aqueous conversion of [Zr(C3H3O4)(OH)(H2O)5]²⁺ (dodecahedral, singlet, ligand bound by 2 carboxyl O, protonated at carboxyl O) to [Zr(C3H3O4)(OH)(H2O)4]²⁺ (pentagonal bipyramidal, singlet, ligand bound by 2 carboxyl O, protonated at carboxyl O), balanced by liquid water; ligand, in any protonation state: malonate
functional: ωB97M-V/SMD//B3LYP-D4 with 12 explicit outer waters and a learned potential's vibrations
remark: not checked against measurements; unsure by about 10 kJ/mol
standard Gibbs energy change at 25 °C: 1.0 kJ/mol

α-quartz SiO2(0001) with 9.7 geminal silanols per nm², Cl atom (bonded to Ta; Cl-Ta 2.31 Å; one of 4 alike) of intact adsorbed TaCl5, coverage 0.70 per nm²
functional: r2SCAN+rVV10
height above the adsorbate-free surface's top heavy atom: 2.5 Å